DFT results

crystal & space group & system & theory & strain averaged over the two transverse directions [%] \\
\hline
SmRbO$_2$ & R-3m & ε_[0001] = +0.75%, uniaxial & DFT-PBEsol & -0.123 \\
WGaInO$_6$ & P-31c & ε_[0001] = -0.5%, uniaxial & DFT-HSE06 & 0.115 \\